Calculated properties

Y2Ir3Ga (R-3m), neutral Ir-on-Y antisite, supercell size: 48 atoms, reference: pure elements / DFT-PBEsol / defect formation energy: 2.83 eV
BaPd4SnP2 (P4/mmm), neutral P vacancy, 32-atom cell, from the pure elements / hybrid DFT (HSE06) (remark: doubtful: it includes the strain energy of another functional's geometry) / defect formation energy: 1.37 eV
ordered Ta0.5Nb0.5Mo (Pmmm), neutral Ta-on-Mo antisite (next to 4 Mo and 4 Ta), supercell size: 32 atoms, reference: pure elements / vdW-DF2 (remark: doubtful: it includes the strain energy of another functional's geometry) / defect formation energy: 0.34 eV
Sr2PtZn7 (P-4m2), neutral Pt-on-Zn antisite (site 1 of 5), supercell size: 30 atoms, reference: pure elements / r²SCAN+SOC (remark: doubtful: it includes the strain energy of another functional's geometry) / defect formation energy: -1.10 eV
La4Pt3Au (Pmm2), neutral missing La atom (next to 2 Au and 5 Pt), supercell size: 32 atoms, reference: pure elements / DFT (r2SCAN) (remark: doubtful) / defect formation energy: 3.20 eV
HfZr2NbZn8 (Cm), neutral missing Zr atom (next to 1 Hf, 12 Zn and 3 Zr), supercell size: 36 atoms, reference: pure elements / DFT (LDA) (remark: doubtful: it includes the strain energy of another functional's geometry) / defect formation energy: 2.69 eV
ZnAl4O7 (C2/c), neutral missing Al atom (site 2 of 2), supercell size: 48 atoms, reference: pure elements / MACE-MPA-0 (machine-learned potential) / defect formation energy: 11.84 eV
In4NAs3 (Amm2), neutral missing As atom (site 2 of 2), supercell size: 32 atoms, reference: pure elements / DFT (LDA) (remark: doubtful: it includes the strain energy of another functional's geometry) / defect formation energy: 1.30 eV
CdZnIn4O8 (C2/m), neutral missing O atom (next to 3 In and 1 Zn), supercell size: 28 atoms, reference: pure elements / hybrid DFT (HSE06) (remark: doubtful: it includes the strain energy of another functional's geometry) / defect formation energy: 3.66 eV
Hg4SSe2Te (I-42m), neutral missing Se atom, supercell size: 32 atoms, reference: pure elements / DFT-PBEsol / defect formation energy: 1.47 eV
In2Bi2Se5 (P-3m1), neutral In-on-Se antisite (next to 3 Bi and 3 In), 36-atom cell, from the pure elements / optB88-vdW (remark: doubtful: it includes the strain energy of another functional's geometry) / defect formation energy: 1.64 eV
SrRh2Zn2 (I4/mmm), neutral Zn-on-Rh antisite (4-fold site), 30-atom cell, from the pure elements / hybrid DFT (HSE06) (remark: doubtful: it includes the strain energy of another functional's geometry) / defect formation energy: 0.00 eV
In3Ga2Al2As7 (P1), neutral As-on-Al antisite (site 1 of 2), supercell size: 28 atoms, reference: pure elements / DFT-PBEsol / defect formation energy: 2.14 eV
Mg3Pd12Al (P4/mmm), neutral missing Pd atom (site 4 of 5), supercell size: 32 atoms, reference: pure elements / DFT-PBEsol / defect formation energy: 1.33 eV
ordered Ba0.75Ca0.25Te (P2/c), neutral interstitial Ba, supercell size: 32 atoms, reference: pure elements / hybrid DFT (HSE06) (remark: doubtful: it includes the strain energy of another functional's geometry) / defect formation energy: 1.89 eV
ordered Sn0.5Ge0.4375Si0.0625 (P3m1), neutral missing Sn atom (site 4 of 8), supercell size: 48 atoms, reference: pure elements / r²SCAN+SOC (remark: doubtful: it includes the strain energy of another functional's geometry) / defect formation energy: 1.01 eV